First-principles data

We ran GGA-PBEsol on Ge1 O4 Zr1 in No. 125 (ε_biax = +1% in the (001) plane) and found that its electron effective mass is 1.07 m_e. We ran GGA-PBEsol on C3 Sb1 Ti4 in No. 166 and found that its formation energy is -0.8 eV/atom. When Sb1 Sc1 V1 in No. 139 is calculated with PET-MAD-S 1.6 (machine-learned potential), the volume is 20 Å³/atom. When Ca1 Cu4 O6 Pb1 in No. 11 is calculated with SevenNet-l3i5 (machine-learned potential), the shear modulus (Hill average) is 21.06 GPa, the Young's modulus (Hill average) is 56.34 GPa, the Poisson's ratio (Hill average) is 0.337, the longitudinal speed of sound in a polycrystal is 3.742 km/s, the transverse speed of sound in a polycrystal is 1.854 km/s and the elastic Debye temperature is 260.2 K. We ran rVV10 on Mn1 Nb1 Se3 in No. 11 and found that its mean distance from the Nb site to its 7 nearest neighbours is 2.743 Å. When Bi1 Ge1 Ta1 in No. 129 is calculated with SCAN, the density of states within about 0.2 eV of the Fermi level is 0.324 states/eV per atom. When Ag2 Ni1 Sn1 in No. 129 is calculated with PET-OMat-S (machine-learned potential), the shear modulus (Hill average) is 17.93 GPa, the Young's modulus (Hill average) is 50.45 GPa, the elastic constant C11 is 133.8 GPa, the elastic constant C12 is 55.74 GPa, the elastic constant C13 is 87.97 GPa and the elastic constant C33 is 90.14 GPa. We ran r2SCAN+rVV10 on O3 Pb1 Sn1 in No. 227 and found that its reflectance at 589 nm is 15.70 %, its refractive index at 589 nm is 2.183, its extinction coefficient at 589 nm is 0.475, its refractive index at 193 nm is 1.965 and its extinction coefficient at 193 nm is 1.059. We ran HSE on Ruddlesden-Popper Sr₂SnO₄ in No. 139 and found that its formation energy is -2.5 eV/atom. When Cd2 O8 Si1 Sn2 in No. 12 (7.5 GPa) is calculated with r²SCAN, the longest distance from Sn to its first shell of neighbours is 2.259 Å and the change in volume is -6.677 %. We ran WC on Cd1 O6 Sc2 Sn1 in No. 146 ([0001] axis strained uniaxially by +0.5%) and found that its computed band gap is 2.6 eV. When Pd4 Pt3 Sn1 in No. 12 is calculated with PET-OMat-S (machine-learned potential), the formation energy is -0.2 eV/atom. When Ge1 Hg2 P4 Si1 in No. 82 is calculated with SG4, the formation energy is 0.0 eV/atom. We ran GGA-PBEsol on Y6Ru4ZnCd in P4/mmm (at 2 GPa) and found that its volume is 20 Å³/atom. We ran r2SCAN+rVV10 on A15 Cr₃Pt in No. 223 and found that its computed band gap is 0.0 eV. We ran MACE-MPA-0 (machine-learned potential) on As1 Cd1 P1 Si1 in No. 24 and found that its volume is 23 Å³/atom. We ran GW (G0W0@HSE06) on C₇H₃ClN₂O₂ in No. 2 (4.5 GPa) and found that its computed smallest direct gap is 5.239 eV. We ran GGA-PBEsol on CsLiHgTe2 in I-4m2 and found that its electron effective mass is 0.11 m_e. When Cd3 S3 Se2 Sn2 in No. 44 is calculated with MACE-MPA-0 (machine-learned potential), the formation energy is -0.4 eV/atom. When Mn1 Ni6 Zn1 in No. 187 is calculated with PET-OMat-S (machine-learned potential), the volume is 11 Å³/atom. We ran r²SCAN on ScVTa2O8 in P2 (-3% biaxial strain in the (001) plane) and found that its lattice constant a is 4.582 Å, its lattice constant b is 5.492 Å, its lattice constant c is 5.231 Å, its density is 7.390 g/cm³, its mean distance to the nearest neighbour is 1.938 Å and its shortest distance from O to its first shell of neighbours is 1.874 Å. We ran LDA on C₆H₆Cl₂N₂O in No. 2 (remark: doubtful: it includes the strain energy of another functional's geometry) and found that its formation energy is -0.3 eV/atom. When S4 Te2 V1 Zr2 in No. 8 (+1.5% shear deformation between [010] and [001]) is calculated with r2SCAN+D3(BJ), the computed band gap is 0.0 eV. When Al5 Ba1 Ni1 Pd1 in No. 44 is calculated with PET-OMat-S (machine-learned potential), the lowest optical phonon at the zone centre (negative if imaginary) is 67.45 cm⁻¹.